DFT results

aqueous [Ce(C3H2O4)2(OH)(H2O)2]²⁻, distorted pentagonal bipyramidal, doublet, ligand bound by 4 carboxyl O; ligand, in any protonation state: malonate; B3LYP-D4/C-PCM with no outer waters; shortest bond length from Ce to the ligand's carboxyl O 2.456 Å; longest bond length from Ce to the ligand's carboxyl O 2.511 Å; bond length from Ce to hydroxide 2.234 Å; shortest bond length from Ce to water 2.647 Å; longest bond length from Ce to water 2.712 Å
aqueous [Ce(C10H13N2O8)(H2O)2], distorted dodecahedral, doublet, ligand bound by 2 amine N and 4 carboxyl O, protonated at carboxyl O; ligand, in any protonation state: ethylenediaminetetraacetate; B3LYP-D4/C-PCM with no outer waters; shortest bond length from Ce to the ligand's carboxyl O 2.411 Å; longest bond length from Ce to the ligand's carboxyl O 2.630 Å; shortest bond length from Ce to the ligand's amine N 2.732 Å; longest bond length from Ce to the ligand's amine N 2.790 Å; bond length from Ce to water 2.629 Å